DFT results

Within DD-RSH-CAM, Cd₂HgSe₄Zn [P3m1] is found to have a calculated lowest direct bandgap of 1.345 eV. Within DFT-HSE06, SrYAl4 [F-43m] is found to have an average volume per atom of 21.8 A^3/atom. Within r2SCAN+D3(BJ), Mg2Al2S3Te2 [P-3m1] (at 1.5 GPa) is found to have a lowest optical-branch frequency at the BZ center (negative for an imaginary mode) of 35.75 cm-1. SnSe [P3m1] was studied in rSCAN, where its calculated energy band gap equals 0.00 eV. Experiment gives SnSe (orthorhombic, Pnma) a band gap of 0.9 eV. Within DFT-r2SCAN, Fr₂Hg₂Li₂SeTe₃ [C2] is found to have an average volume per atom of 33.9 A^3/atom. Within DFT (LDA), K₂PRb [Fm3̄m] is found to have an average volume per atom of 29.2 A^3/atom. Within HSE06+D3(BJ), HfSe₆SnZr [P312] is found to have an E_f of -1.12 eV atom⁻¹. HfTi2S6 [P-31m] (-1.5% biaxial strain in the (0001) plane) was studied in vdW-DF-cx (remark: without LO-TO splitting), where its ω_max(Γ) equals 360 cm-1. Within DFT-PBEsol, Ge₃Ti₂Zn [Amm2] (-1% biaxial strain parallel to (100)) is found to have a lowest optical-branch frequency at the BZ center (negative for an imaginary mode) of 95.93 cm-1. C₂Nb₃ [R3̄c] was studied in DFT-PBEsol, where its electron-phonon resistivity at 300 K equals 41.8 micro-ohm cm. Within DFT-PBEsol, Na3MoO3F3 [R3] is found to have a calculated lowest direct bandgap of 4.192 eV. Within MGGAC, C₇Si₆Sn [I4̄m2] (remark: doubtful) is found to have a directionally averaged hole effective mass (harmonic mean) of 0.854 m_e. Al₂IrTa₂W₃ [P4mm] was studied in BLYP (remark: doubtful: it includes the strain energy of another functional's geometry), where its E_f equals -0.14 eV atom⁻¹. Within DFT-r2SCAN, AgH₆MgRh [F4̄3m] (at the lattice parameters of NaMgRhH₆) (remark: without LO-TO splitting) is found to have an ω_max(Γ) of 2009 cm-1. Ti6O [P-31m] (+2.4% uniaxial strain along [0001]) was studied in DFT-r2SCAN, where its lowest optical-branch frequency at the BZ center (negative for an imaginary mode) equals 148.4 cm-1. HfS₂SnTe₂ [P3m1] was studied in r2SCAN+rVV10, where its length of lattice vector a equals 3.835 angstrom, its unit cell dimension c equals 12.93 angstrom, its density ρ equals 6.215 g/cm³ and its avg. NN distance rNN equals 2.691 angstrom. Br₄HfI₂Rb₂ [C2/m] was studied in DFT-r2SCAN, where its lowest optical-branch frequency at the BZ center (negative for an imaginary mode) equals 16.79 cm-1. Al₅AsN₂P₂ [R3m] was studied in PET-OMat-S (machine-learned potential) (remark: without LO-TO splitting), where its ω_max(Γ) equals 688 cm-1. Sc5Ga3N8 [P4mm] was studied in r2SCAN+D3(BJ)-ATM, where its directionally averaged hole effective mass (harmonic mean) equals 0.386 m_e. Within DFT-PBEsol, Al₂AuGaLa [Imm2] is found to have an electron-phonon resistivity at 300 K of 16.9 micro-ohm cm. Within SG4, Ag₄PdPt₄ [I4/mmm] is found to have an E_f of 0.03 eV atom⁻¹. Within DFT-PBEsol, PdNiSn2 [P4/mmm] (remark: without LO-TO splitting) is found to have an ω_max(Γ) of 164 cm-1. Within HISS+SOC, Cu₂LiSe₄V [P4̄2m] is found to have an average volume per atom of 24.7 A^3/atom. InAlGa2P2Bi2 [Amm2] was studied in GAM, where its E_f equals 0.16 eV atom⁻¹. Within MACE-MPA-0 (machine-learned potential), KLaO₆Ti₂ [C2/m] is found to have an average volume per atom of 17.2 A^3/atom. Within RPA@r2SCAN, ordered BeSe₀.₂₅S₀.₇₅ [I4mm] is found to have an excess enthalpy over a mechanical mixture of P4/nmm BeSe and P4/nmm BeS of -0.293 meV per atom. Ag₂AlAu₂ [C2/m] was studied in HISS, where its average DOS within approximately ±0.4 eV of the Fermi level equals 0.207 states/eV per atom. Within DFT-r2SCAN, ordered MoSi₀.₅Ge₀.₅ [Amm2] is found to have an E_f of -0.11 eV atom⁻¹. Ti3TaNb2Mn3Ru3 [Cmm2] was studied in AM05 (remark: doubtful: it includes the strain energy of another functional's geometry), where its E_f equals -0.43 eV atom⁻¹. ordered InAs₀.₄Sb₀.₆ [Imm2] was studied in r2SCAN+D4, where its average volume per atom equals 32.1 A^3/atom. Within BEEF-vdW, Cs2BaCd2Se4 [C2/m] (+3.6% uniaxial strain along [100]) is found to have a calculated energy band gap of 1.36 eV. antiperovskite InNSc₃ [Pm3̄m] (-1.2% uniaxial deformation along [110]) was studied in DFT-PBEsol, where its lowest optical-branch frequency at the BZ center (negative for an imaginary mode) equals 152.3 cm-1.